DFT results

Crystal & Case & Method & Remark & Change in adsorption energy relative to the clean surface (positive = weaker binding) [eV] \\
\hline
TaCl$_{5}$ adsorbed on the Si-terminated (10$\bar{1}$2) face of TaSi$_{2}$ after preadsorption of 6.5 CH$_{3}$ species per nm² & simulation cell of 1.53 nm² in the surface plane & rev-vdW-DF2 & this method missed its lab check on clean surfaces; the surface itself rearranges; the clean surface was searched harder than the layer; it binds differently on the clean surface & 1.20 \\
Al(CH$_{3}$)$_{2}$ adsorbed on F-precovered (17.2 nm⁻²) Al-terminated Al$_{3}$Ta(110) & simulation cell of 1.4 nm² in the surface plane & optB88-vdW//rev-vdW-DF2 & the same calculation in rev-vdW-DF2 missed its lab check on clean surfaces; the surface itself rearranges; the layer rearranges into a lower form than its reference; may include a further rebuilding of the surface; the layer is metastable; it binds differently on the clean surface & -0.76 \\
adsorbed CH$_{3}$OH on Ru(10$\bar{1}$5) bearing 1.2 preadsorbed 2,3-dimethylbutadiene (dmbd) molecules per nm² & 1.69 nm² cell, dmbd: 2,3-dimethylbutadiene & r2SCAN+rVV10//rev-vdW-DF2 & the same calculation in rev-vdW-DF2 missed its lab check on clean surfaces; the clean surface's cell may differ in width & 0.09 \\
CH$_{3}$CH$_{2}$I on Cp-precovered Mo(110) (2.3 Cp/nm²) & simulation cell of 1.75 nm² in the surface plane & rev-vdW-DF2 & this method missed its lab check on clean surfaces; the clean surface's cell may differ in width & 0.09 \\
CHOH adsorbed on Ir(211) precovered with 1.6 (Cp) per nm² & 1.82 nm² cell & r2SCAN+rVV10//rev-vdW-DF2 & the same calculation in rev-vdW-DF2 missed its lab check on clean surfaces; the clean surface's cell may differ in width & -0.01 \\
SiHCl$_{3}$ on the Si-terminated (111) facet of TiSi$_{2}$ (C54 structure) after preadsorption of 8.8 CH$_{3}$ per nm² & simulation cell of 1.36 nm² in the surface plane & rev-vdW-DF2 & this method missed its lab check on clean surfaces; the surface itself rearranges; a pose with a barely broken bond is lower; an adsorbed state may be short-lived; may include a further rebuilding of the surface & 0.00 \\
CH$_{2}$CH$_{2}$OH* on hfac-precovered Rh(111) (1.3 hfac/nm²) & 1.57 nm² cell, hfac: hexafluoroacetylacetonate & optB88-vdW//rev-vdW-DF2 & the same calculation in rev-vdW-DF2 missed its lab check on clean surfaces; the clean surface's cell may differ in width & -0.42 \\
Si3H8 adsorbed on Ru/Si-terminated CsCl-type RuSi(110) precovered with 6.2 CO per nm² & simulation cell of 0.97 nm² in the surface plane & rev-vdW-DF2 & this method missed its lab check on clean surfaces; it may split as it lands; an adsorbate has partly split & 2.66 \\